Computed values

According to r2SCAN+rVV10, the reaction Al(tfac)* + 2 F* → Al vacancy + AlF2(tfac)(g) (tfac = trifluoroacetylacetonate) at a top Al atom (originally bonded to 6 F) on 6-fold site of α-AlF3(01-12) (periodic surface cell, 1.92 nm² in area) (remark: not checked against measurements) has a desorption energy of the etching product of 6.19 eV.
According to rev-vdW-DF2 on r2SCAN+rVV10 geometries, the reaction Si-O + CH3OH → Si-OCH3 + H-O of one molecule with one Si-O bond in glassy HfSiO4 (one bond chosen as representative, 1.62 Å long, coordination 4 O at the attacked Si and 2 Si at the leaving O, angle at that O 133°) (remark: the same calculation in r2SCAN+rVV10 missed its lab check on reaction energies; a learned potential made the glass; other bonds change too; the search is unsure in glasses with a metal) has a ΔEr with respect to the isolated gas molecule and the empty glass host (exothermic if < 0) of 0.94 eV.